1. Sr2ZnP2 in Cmc21, interstitial H, in the growth that favours it most: r2SCAN+rVV10 with HSE06 band edges ΔH_f (E_F = E_VBM + E_g/2) 1.22 eV
2. SrSi7N10 in Pc, antisite N on the Si sublattice, site 2a at 0.65 0.38 0.28, in the growth that favours it most: r2SCAN with HSE06 band edges (remark: further charges may be stable) ΔH_f (E_F = E_VBM + E_g/2) 8.67 eV